BaInMoF6 (P-3) | r2SCAN+U shifted to the HSE06 gap | direct optical absorption onset E_onset at 1 μm⁻¹: 2.94 eV | computed onset energy in excess of the band gap Eg: 0.18 eV | direct optical absorption onset E_onset at 10 μm⁻¹: 3.07 eV | direct optical absorption coefficient α at λ = 589 nm: 0.00 per μm | ideal solar conversion efficiency of a 0.5 micron thick PV cell without phonon-assisted absorption: 4.9 %